First-principles data

## α-cristobalite SiO2(101) with 4.9 single silanols per nm², band of the O-H stretch of weakly hydrogen-bonded OH bonded to Si (mixed with the O-H stretch of OH bonded to Si; one mode per cell) at the reacting site after the step B-O-H* + HfCl4 → B-O-HfCl3* + HCl (earlier: BCl3 binds at O-H and loses Cl as HCl, then H2O replaces the grafted group's Cl with OH, releasing HCl (twice)), 1.6 nm² cell
r²SCAN+rVV10 results
remark: not checked against measurements; the product may have lower forms
infrared band strength per cell for out-of-plane polarisation: 7.5 km/mol

## fluorine-assisted abstraction H2O* + F* → HF* + OH* on Ir(211) precovered with 12.8 F per nm², surface cell area 1.09 nm²
harmonic transition-state theory on optB88-vdW//rev-vdW-DF2 results
remark: the same calculation in rev-vdW-DF2 missed its lab check on clean surfaces' barriers; the layer rearranges into a higher form than its reference, and a lower one may exist
log10 of the forward rate coefficient in s⁻¹ per surface site at 200 °C, for unit coverages of the reactants: 7.0
log10 of the forward rate coefficient in s⁻¹ per surface site at 300 °C, for unit coverages of the reactants: 8.1
log10 of the forward rate coefficient in s⁻¹ per surface site at 400 °C, for unit coverages of the reactants: 8.8

## indium monoarsenide (InAs) (space group #216), shear plane (110), shear direction [1-10], remaining stresses zero
HSE06 on r²SCAN geometries results
remark: the same calculation in r2SCAN missed its lab check; another distortion may set in much earlier
ideal shear strength (estimated at the r2SCAN peak strain): 5.04 GPa

## bilayer of boron phosphide on WSSe (Se-W-S from the bottom) midway between AbA Ba and AbA Cb stacking, stacking listed bottom to top, anions in uppercase, layers strained to a common in-plane lattice constant
rev-vdW-DF2 results
remark: not checked against measurements
dipole potential step (upper vacuum relative to lower vacuum): -572.1 mV

## HN(CH3)2_ads → N(CH3)2_ads + H_ads on aluminum-terminated Ni2Al3(10-11)
rev-vdW-DF2 results
dTS(N-H), breaking bond: 1.52 Å
magnitude of the imaginary frequency at the transition state in the rigid-slab approximation: 1206 cm-1
total net Bader charge of the adsorbed species in the TS geometry: -0.91 e
ZPE correction to the forward barrier: -0.25 eV

## calcia (CaO) (space group #225), shear plane (001), shear direction [110], remaining stresses zero
HSE06 on r²SCAN geometries results
remark: the same calculation in r2SCAN missed its lab check
ideal shear strength (estimated at the r2SCAN peak strain): 13.8 GPa

## 3C-SiC (space group F-43m) with 1.56% of the C atoms replaced by Se (7.6×10²⁰ cm⁻³), regularly spaced neutral dopants, constrained to the pristine r2SCAN cell, no SO coupling
LAK on r²SCAN geometries results
remark: not checked against measurements
EF relative to the CB edge (undoped host, rigid bands, equal number of added electrons): 0.627 eV
electronic density of states at EF from the undoped band structure, rigidly filled with the same number of conduction electrons: 4e+21 per eV per cm³

## ZrO2 (amorphous), reaction Zr-O + CH3OH → Zr-OCH3 + H-O of one molecule with one Zr-O bond, in the product state for one representative 2.13 Å Zr–O bond, attacked Zr initially coordinated by 6 O, leaving O by 3 Zr at 110° and 143° to that bond
r²SCAN+rVV10 results
remark: a learned potential made the glass; other bonds change too; the molecule splits at another bond first; the attacked bond doesn't fully break
QTAIM charge of the attacked Zr center: 2.59 e
Bader effective charge of the departing O atom: -1.34 e
atoms-in-molecules (AIM) net charge of the molecule's oxygen: -1.22 e
q_Bader(transferred H): 0.63 e

## Mo(110), with half a layer of O in threefold hollows (2×1), O atom (in C4H10O3P; bonded to P, and to 2 Mo of the surface) of reacted BuPO3H2 (split into C4H10O3P (on Mo) and H (on O)), coverage 0.55 per nm²
r²SCAN ΔSCF on r²SCAN+rVV10 geometries results
remark: not checked against measurements; other products may be lower
core-level O 1s binding-energy shift (relative to O bonded to P in gaseous BuPO3H2, after adding the adsorbate-free surface's work function): 0.14 eV
initial-state part of the O 1s shift (relative to O bonded to P in gaseous BuPO3H2, after adding the adsorbate-free surface's work function): 3.00 eV
final-state (screening) part of the O 1s shift (relative to O bonded to P in gaseous BuPO3H2, after adding the adsorbate-free surface's work function): -2.86 eV

## bare (0001) face of beta-Si3N4, B atom (bonded to 4 H and B; 2.9 Å above the adsorbate-free surface's top heavy atom) of intact adsorbed B2H6, adsorbed at an areal density of 0.67/nm²
PBEsol ΔSCF on r²SCAN+rVV10 geometries results
remark: not checked against measurements; the surface is metastable, as it has a lower form; at best metastable, as a reacted form is lower
B 1s binding energy shift relative to B bonded to 4 H and B in gas-phase B2H6: -0.86 eV

## TiN/Al0.67Sc0.33N/TiN stack in short circuit ((0001)-oriented wurtzite film, Ti-terminated (111) electrodes), 8 cation planes thick, ordered alloy with zigzag chains of the rarer cation, rock-salt TiN strained to fit the film, single domain, with Y in place of all the outermost cations at its top interface, polarized toward the top interface
RPBE on r²SCAN+rVV10 geometries results
remark: the same calculation in HSE06 missed its lab check; the electrode is strained by up to 5.6%; an interface reacted
EC − EF at the interface that the polarisation points away from: 0.66 eV
conduction-band offset from the electrode Fermi level (P toward the interface): 0.94 eV
hole barrier height for polarization directed away from the interface: 2.36 eV
p-type Schottky barrier with polarisation pointing towards the interface: 2.08 eV

## pristine p(2×2)-reconstructed Ge(100) with buckled dimers, surface Ge atom (bonded to 3 Ge, and to F of the adsorbate; 0.4 Å below the adsorbate-free surface's top heavy atom) beside reacted SF4 (split into F2S (on Ge) and 2 × F (on Ge)), adsorbed at an areal density of 0.78/nm²
PBEsol ΔSCF on r²SCAN+rVV10 geometries results
remark: its lab check passed, but had no case like this; a 3p hole stands in for the 3d one; other products may be lower
Ge 3d5/2 core-level binding energy (CLBE, from the surface's pre-adsorption vacuum level, aligned to one measured peak): 34.13 eV
XPS chemical shift of Ge 3d5/2 from the substrate component: 0.31 eV

## fluorinated α-Al2O3(1-102) with 8.2 terminal and 8.2 bridging F per nm², surface O atom (bonded to 3 Al; 2.4 Å below the adsorbate-free surface's top heavy atom) beside reacted HfCl4 (split into Cl3Hf (on F) and Cl (on Al)), adsorbed at an areal density of 0.82/nm²
r²SCAN+rVV10 results
remark: the surface is metastable, as it has a lower form; other products may be lower
length of the shortest oxygen–aluminum bond: 1.77 Å
longest O-Al bond distance: 1.84 Å

## interstitial Ni in a bond-switching model of normal-density amorphous SiO2, charge state +1, averaged over the lowest-energy site in each cell
r²SCAN results
remark: this method missed its lab check; the glass is a bond-switching model
first-neighbour distance of the Ni atom: 2.01 Å

## cubic Y2O3 (space group Ia-3), Si on Y's site next to Zr on Y's site, charge +1, spin 1/2, on the Y site with 6 O at a mean 2.28 Å and the Y site with 6 O at a mean 2.28 Å, about C1 symmetry, nucleus: Zr with 6 O at 2.05 to 2.76 Å, part of the defect and with the most spin
HSE06 results
remark: hardly checked against measurements for such a metal; this charge is never the stable one; much of the isotropic part may be the PAW potential's error; the isotropic part is numerically unsure by about 3 MHz; the orbital term is left out, and may be large; the isotropic part lacks core polarization
⁹¹Zr principal hyperfine coupling constant of smallest magnitude: -117 MHz
intermediate-magnitude principal value of the ⁹¹Zr hyperfine tensor: -128 MHz
⁹¹Zr principal hyperfine coupling constant of largest magnitude: -161 MHz

## aqueous-phase [Rh(CH3N5)(OH)(H2O)4]2+, octahedral, singlet, ligand bound by 1 ring N, protonated at ring N; ligand, in any protonation state: 5-aminotetrazolate
ωB97M-V/SMD//B3LYP-D4 with 12 explicit outer waters results
total IAO charge on the outer water molecules: 0.65 e

## acid hydrolysis of the W–O bond in the WO3 cluster model WO2(OH)-OWO2OH by aqueous H3O⁺, extra explicit H2O: 2, etchant: 1 mol/L, reaction type: hydrolysis
PBE0-D3(BJ)/SMD//B3LYP-D4 results
remark: this method missed its lab check; includes the metal's uptake of water; the metal may hold too few waters; forms with a further bridge, which can be much lower, were left out
relative Gibbs energy of the pre-reactive complex (25 °C, separated reactants as zero): 4.9 kJ mol⁻¹
Gibbs free energy of the product complex relative to the separated reactants at 25 °C: 27.5 kJ mol⁻¹

## amorphous gallium zinc oxide with an atomic Ga:Zn ratio of 1:1, O atom (bonded to 1 Ga and 3 Zn at 1.84 to 2.13 Å), no defects, quench #6
r²SCAN results
remark: such values missed their lab check; a learned potential made the glass
¹⁷O quadrupolar coupling constant C_Q: -3.09 MHz
asymmetry parameter of the nuclear quadrupole interaction: 0.78

## the reaction cyclo[CCCHCHCH]* → CCHCHCHC* on Al-terminated D023-ZrAl3(110)
optB88-vdW//rev-vdW-DF2 results
remark: the same calculation in rev-vdW-DF2 missed its lab check
intrinsic activation energy of the surface step, from the adsorbed reactant: 0.91 eV

## aqueous conversion of [Ru(C2H7NO)2(H2O)2]²⁺ (octahedral, singlet, ligand bound by 2 alcohol OH and 2 amine N, protonated at coordinated alcohol O ×2) to [Ru(C2H7NO)2(H2O)4]²⁺ (octahedral, singlet, ligand bound by 2 amine N, protonated at alcohol O ×2), balanced by liquid water; ligand, in any protonation state: ethanolamine
ωB97M-V/SMD//B3LYP-D4 with no outer waters results
remark: not checked against measurements
ΔG°(25 °C): 42.6 kJ mol⁻¹

## hexagonal lanthanum(III) oxide, Al(La)-N(O) associate, charge +4, at a 4-fold site of O, C1 symmetry, local vibrational mode: the highest of 6
r²SCAN results
remark: its lab check passed, but had no case like this
ω_harm: 1179 cm-1
localised-mode wavenumber in the harmonic approximation for ¹⁵N rather than ¹⁴N on the defect's N site: 1154 cm-1
ω_harm (¹⁶O→¹⁸O, one O at 1.34 Å from defect N): 1164 cm-1

## CoTi (space group #221), C(i), energetically preferred site, C with 2 Co and 4 Ti neighbors, CH4 as the C source, H2 released
PBEsol on rescaled r²SCAN geometries results
remark: not checked against measurements; run without spin, though r2SCAN and PBEsol would make the crystal ferromagnetic
solution energy E_sol excluding zero-point energy: 0.49 eV
impurity solution energy after r2SCAN zero-point correction: -0.04 eV

## tetragonal SrTiO3 (space group I4/mcm), Os on Ti's site, charge +2, spin 1, about C1 symmetry, nucleus: Sr with 12 O at 2.66 to 2.88 Å, 3.42 Å from the atom with the most spin, mean of 2 alike
HSE06 results
remark: some of the distortion may be the host's own; the isotropic part lacks core polarization
⁸⁷Sr principal hyperfine coupling constant of smallest magnitude: -0.37 MHz
intermediate-magnitude principal value of the ⁸⁷Sr hyperfine tensor: -0.48 MHz
⁸⁷Sr principal hyperfine coupling constant of largest magnitude: -0.79 MHz

## GaN(10-10) with one OH on each top Ga and one H on each top N, after 4.1 OH per nm² are replaced by Br, reaction OH(surface) + HBr(g) → Br(surface) + H2O(g), 0.99 nm² surface cell
HSE06//r²SCAN+rVV10 results
remark: not checked against measurements
average ΔE of reaction over the coverage range from zero to the present coverage: -0.51 eV
mean energy change of the reaction on going from 2.0 nm⁻² to this coverage: -0.40 eV